Simulation summary

AlZn₂AgSc₄ (#166), neutral Zn vacancy defect (Vac_{Zn}), 32-atom supercell, referenced to the pure elements
functional: PET-OMat-S (machine-learned potential)
formation energy: 1.57 eV

La₂BaO₄ (#63)
functional: HISS
theoretical widest gap near the Fermi level: 4.649 eV
theoretical gap between filled and empty levels: 4.649 eV

Co₂Ir₃Ru₂ (#12)
functional: r²SCAN
shortest distance between two atoms: 2.506 Å

InPtSr (001) surface (#198), thickness t = 14.0 Å
functional: LDA
work function: 3.86 eV

ordered InP₀.₃₇₅As₀.₆₂₅ (#156), neutral As vacancy defect (Vac_{As}) (site 4 of 5), 48-atom supercell, referenced to the pure elements
functional: OFR2
remark: doubtful: it includes the strain energy of another functional's geometry
formation energy: 2.57 eV

TiRh, (001) film, about 8 Å thick, with Ir for the outermost Rh
functional: PBEsol
density of states within about 0.2 eV of the Fermi level: 0.792 states/eV per atom

ordered MgSe₀.₂₅Te₀.₇₅ (112̄0) surface (#160), thickness t = 11.2 Å
functional: HSEsol
electron affinity: 3.19 eV

ordered In₀.₆₂₅Ga₀.₃₇₅Te (#139), neutral Ga antisite on the Te site (Ga_{Te}) (next to 1 Ga and 5 In), 32-atom supercell, referenced to the pure elements
functional: LDA
remark: doubtful: it includes the strain energy of another functional's geometry
formation energy: 1.20 eV

AgYSe₂ (112̄0) surface (#164), thickness t = 12.1 Å
functional: HISS
theoretical smallest direct gap: 2.870 eV

Zn₂HgS₂Te (100) surface (#44), thickness t = 4.0 Å
functional: HISS+SOC
theoretical band gap: 3.27 eV

Mn₂Y₃Ge₇ (#65)
functional: optB88-vdW
density of states within about 0.4 eV of the Fermi level: 0.589 states/eV per atom

Fe2NiTe2 (Ibam)
functional: rVV10
volume: 19.9 Å³ per atom